We ran CCSD(T)//ωB97X-D3(BJ) on the reaction of Al(OH)2F with H2O to form Al(OH)3 and HF in the gas phase and found that its enthalpy of reaction at 298 K is 45.3 kJ/mol.

We ran binary-encounter-Bethe (BEB) theory on G0W0 levels//ωB97X-D3(BJ) on gaseous VCp (name: (cyclopentadienyl)vanadium) (remark: not checked against measurements) and found that its electron-impact total ionization cross section (TICS) at 8 eV is 0.876 Å², its electron-impact total ionization cross section (TICS) at 10 eV is 1.90 Å², its electron-impact total ionization cross section (TICS) at 12 eV is 3.20 Å², its electron-impact total ionization cross section (TICS) at 15 eV is 5.09 Å², its electron-impact total ionization cross section (TICS) at 20 eV is 8.36 Å² and its electron-impact total ionization cross section (TICS) at 30 eV is 12.8 Å².

When the decomposition of adsorbed Al(N(CH3)2)F2 to adsorbed AlF2 and N(CH3)2 on aluminum-terminated Ni2Al3(10-11) is calculated with RPBE//rev-vdW-DF2 (remark: the barrier may be far too high, as the path may not begin at the reactant's lowest pose), the intrinsic activation energy of the surface step, from the adsorbed reactant is 1.07 eV and the saddle-point energy with respect to the gaseous reactant is -0.88 eV.

We ran DD-PBE0 on HSE06 geometries on Mg_In–Mo_In in bixbyite In2O3 (Ia-3) (charge +1, spin 1/2, on the In site with 6 O at a mean 2.18 Å and the In site with 6 O at a mean 2.19 Å, about C1 symmetry, nucleus: In with 6 O at 2.12 to 2.27 Å, 3.4 Å from the atom with the most spin) (remark: the isotropic part lacks core polarization) and found that its indium-115 isotropic HFC constant is 202 MHz and its ¹¹⁵In anisotropic HF coupling A_aniso (A∥ = A_iso + 2A_aniso) is 4.90 MHz.

When Os on Si's site in 4H-SiC (P63mc) (4H polytype, charge +2, spin 1, on the quasi-cubic site of Si, about C3v symmetry, nucleus: C with 4 Si at 1.88 to 1.89 Å, 4.8 Å from the atom with the most spin, mean of 3 alike) is calculated with HSE06, the principal ¹³C hyperfine coupling constant of smallest magnitude is 0.78 MHz, the ¹³C hyperfine principal value A2 (intermediate in magnitude) is 0.79 MHz, the largest-magnitude principal value of the ¹³C hyperfine tensor is 2.55 MHz and the core polarisation term of the ¹³C isotropic HFCC is -0.44 MHz.

We ran ωB97M-V//ωB97X-D3(BJ) on the gas-phase dissociative electron attachment e⁻ + SbH2(OSiMe3) → SbH(OSiMe3) + H⁻ (remark: not checked against measurements) and found that its Eth (thermochemical, 0 K) is 1.93 eV.

When the point defect C_As in cubic BAs (F-43m) (defect with full tetrahedral symmetry, q = -1) is calculated with HSE06 at r2SCAN's lattice, the mean C–B distance over 4 neighbors of the defect C atom in a 64-site cell with one k-point is 1.728 angstrom.

We ran PBE0-D3(BJ)//ωB97X-D3(BJ) on SiH(CH3)2(N(CH3)2) + BH3 → SiH2(CH3)(N(CH3)2) + BH2CH3 (gas phase, ligand exchange) (remark: not checked against measurements) and found that its ΔH‡ (298 K, singlet path, vs. separated reactants) is 18.4 kJ/mol.

We ran RPBE//rev-vdW-DF2 on the reaction Co(tmeda)Cl2* → Co(tmeda)Cl* + Cl* on Co(0001) (tmeda: tetramethylethylenediamine) (remark: this method puts whole depositions too far uphill; a bond is so stretched that an adsorbate may be little more than its pieces; a pose with a barely broken bond is lower) and found that its reaction energy with each species adsorbed separately is -0.02 eV.

When an O atom (bonded to 2 In and 2 Ga; 2.69 Å from the defect) at an O vacancy holding one H (charge +1; as H on metal; the missing O was bonded to 1 In and 2 Ga; nearest metals In at 1.6 Å, Ga at 1.9 Å, Ga at 3.2 Å, In at 3.2 Å and Ga at 3.3 Å) in amorphous oxide of In and Ga in the atomic ratio 2:1 is calculated with r²SCAN (remark: such values missed their lab check; a learned potential made the glass; includes a lasting rearrangement of the glass), the ¹⁷O NMR quadrupolar coupling parameter C_Q is 1.35 MHz and the asymmetry parameter η of the electric field gradient tensor is 0.48.

We ran r²SCAN on the point defect Sr_Zr in monoclinic ZrO2 (spin state with total moment 0 μB for defect charge 0 and 1 μB for defect charge -1, metastable form of the defect at charge 0) (remark: one charge is never the lowest (negative U); such values missed their lab check) and found that its energy of the effective phonon mode at charge 0, 1D configuration coordinate for the 0/-1 transition is 52 meV and its energy of the effective phonon mode at charge -1, 1D configuration coordinate for the 0/-1 transition is 33 meV.

We ran HISS on an O vacancy with added H near the interface of SiO2 on relaxed Si0.5Ge0.5(001) (a-SiO2 side of interface 1, d = 0.0 Å) (remark: one site in one model; shallow levels aren't counted) and found that its thermodynamically stable charge state for EF at the Si0.5Ge0.5 valence band maximum is 1 e and its stable charge state for the Fermi level at the Si0.5Ge0.5 conduction band minimum is -1 e.

When the point defect Ta_i in InAlP2 (P-4m2) is calculated with HSE06, the nearest-neighbour Ta–P distance, charge state +4 is 2.39 angstrom, the nearest-neighbour Ta–P distance, charge state +2 is 2.69 angstrom, the nearest-neighbour Ta–Al distance, charge state +1 is 2.66 angstrom, the nearest-neighbour Ta–Al distance, charge state 0 is 2.66 angstrom and the nearest-neighbour Ta–Al distance, charge state -1 is 2.62 angstrom.

We ran CCSD(T)//PBE0-D3(BJ) on the gas-phase reaction IrI3 → IrI2 + I (remark: not checked against measurements; the program warned about an electronic state; a ground state's spin is unsure; spin-orbit coupling is treated only roughly) and found that its reaction enthalpy at 298 K is 164.7 kJ/mol.

We ran r2SCAN+rVV10 on a dangling-bond center P2O≡In• near the interface between Al2O3 and an In-terminated InP(001) substrate (0.5 Å into the InP from interface 1, the upper cation-terminated (001) face of InP against Al2O3, total charge 0, reaction: In• + H2 → In-H + H) (remark: one path at one site in one model; not checked against measurements) and found that its ΔE of reaction, isolated reactants to isolated products is 1.83 eV.

We ran rev-vdW-DF2 on atomic I adsorbed on Si-terminated CoSi2(111) precovered with 4.0 (Cp) per nm² (1.49 nm² cell) (remark: this method missed its lab check on clean surfaces; the layer rearranges into a higher form than its reference, and a lower one may exist; the layer has a lower arrangement that the search missed) and found that its binding energy to the surface (negative if bound) is -2.10 eV.

When a free-standing 1.14 nm thick (100) film of Rh (Fm-3m) (6 atomic layers, with 6.9 Cl atoms/nm² adsorbed in an ordered layer on the top face) is calculated with RPBE on rescaled r2SCAN geometries (remark: this method missed its lab check on elements' work functions), the mean work function φ (upper and lower surfaces) is 4.86 eV.

When (CH3)3CNH2* → (CH3)3CNH* + H* over Mo(110) carrying 1.1 PhMe/nm² (slab cell with a surface area of 1.75 nm²) is calculated with r2SCAN+rVV10//rev-vdW-DF2 (remark: the same calculation in rev-vdW-DF2 missed its lab check on clean surfaces' barriers), the intrinsic activation energy of the surface step, from the adsorbed reactant is 0.61 eV.

When ZrPtGa (P-62m) is calculated with RPBE (remark: not checked against measurements; the lattice has imaginary phonons at 295 K in one or more functionals), the combined area of the spin-up and spin-down Fermi surfaces is 10.7 Å⁻², the vF (Fermi-surface average) is 5.20 ×10⁵ m/s and the DOS at EF is 0.239 states/(eV atom).

We ran r²SCAN on Hf_Y–V_O in cubic Y2O3 (Ia-3) (net charge -1, at the Y lattice position having 6 O atoms 2.25 to 2.33 Å away) (remark: such values missed their lab check) and found that its initial-state ΔBE(O 1s) vs. defect-free crystal (single atom at r = 3.6 Å from defect center) is -0.23 eV, its initial-state ΔBE(O 1s) vs. defect-free crystal (single atom at r = 3.7 Å from defect center) is -0.12 eV, its initial-state ΔBE(O 1s) vs. defect-free crystal (single atom at r = 3.8 Å from defect center) is -0.14 eV, its initial-state ΔBE(O 1s) vs. defect-free crystal (single atom at r = 5.2 Å from defect center) is -0.30 eV, its initial-state ΔBE(O 1s) vs. defect-free crystal (single atom at r = 5.3 Å from defect center) is -0.29 eV and its initial-state ΔBE(O 1s) vs. defect-free crystal (single atom at r = 5.5 Å from defect center) is -0.38 eV.

When O migration by the interstitial mechanism in Mo2C (Pbcn) (in the fastest direction, along [001], under 1 bar each of H2O and H2, as if the solution stayed dilute and no compound formed) is calculated with r2SCAN + harmonic transition-state theory (remark: not checked against measurements; the lowest interstitial has a host atom off its site, which may take a high barrier to reach; in the undisturbed crystal it would dissolve less, bind to vacancies more strongly and perhaps move faster; reaching this path from the most stable site may cost more), the common logarithm of the permeability coefficient in atoms per metre per second at 100 °C is -16.4, the common logarithm of the permeability coefficient in atoms per metre per second at 400 °C is -0.3 and the common logarithm of the permeability coefficient in atoms per metre per second at 800 °C is 7.4.

We ran finite-field PBEsol on those unreacted O-H bonds that were held in place (4 per cell) around the step O-GaMe2* + H2O → O-GaMe(OH)* + CH4 (earlier: GaMe3 binds at O-H and loses Me as CH4) on a-InGaZnO4 terminated by OH at an areal density of 6.9 nm⁻² (1.2 nm² per periodic cell) (remark: not checked against measurements; one small patch, and a learned potential made the glass; noisy force constants; the product may have lower forms; each bond is taken as a local mode) and found that its total stretching-mode intensity IIR after the reaction step (surface-normal field) is 38 km/mol.

We ran r2SCAN+rVV10 on the reaction Ge-Ge + H2O → Ge-OH + H-Ge of one molecule with one Ge-Ge bond in amorphous GeSe network (at one 2.65 Å bond picked for a low transition state, with the attacked Ge bonded to 2 Se and 2 Ge, and the leaving Ge to 2 Se and 2 Ge at angles of 99°, 108° and 140° to the bond, in the product) (remark: a learned potential made the glass) and found that its partial charge of the attacked germanium from Bader analysis is 0.95 e, its q_Bader(leaving Ge) is 0.73 e, its atoms-in-molecules (AIM) net charge of the molecule's oxygen is -1.27 e and its net atomic charge of the transferred H from Bader analysis is -0.06 e.

We ran r²SCAN on an O atom (bonded to 2 Ga and 1 Zn at 1.79 to 2.01 Å) in amorphous oxide of Ga and Zn in the atomic ratio 1:1 (quenched sample no. 5, free of defects) (remark: such values missed their lab check; a learned potential made the glass) and found that its ¹⁷O NMR quadrupolar coupling parameter C_Q is 4.59 MHz and its asymmetry parameter η of the electric field gradient tensor is 0.61.